First-principles data

Compound  System  Functional  Remark  Result
initially bare Ta(110), after adsorbing 4.3 Cl per nm²  0.92 nm² cell  rev-vdW-DF2//r2SCAN+rVV10  r2SCAN+rVV10 missed its lab check on level shifts  work function 4.42 eV; change in work function from the unmodified surface -0.52 eV
CH3* on Al/Cu-terminated θ-CuAl2(101)  periodic surface cell of 1.41 square nanometres  rev-vdW-DF2  at best metastable in rev-vdW-DF2  work function (8.5 per nm²) 4.10 eV; mean Bader charge per adsorbate (8.5 per nm²) -0.65 e; work function (9.9 per nm²) 4.32 eV; mean Bader charge per adsorbate (9.9 per nm²) -0.61 e
initially clean Ir(100) after adsorption of 3.4 N atoms per nm²  in-plane supercell area: 1.18 nm2  r2SCAN+rVV10  a rebuilt layer, which a real surface needn't reach; this method missed its lab check on level shifts  work function 5.60 eV; change in work function from the unmodified surface -0.14 eV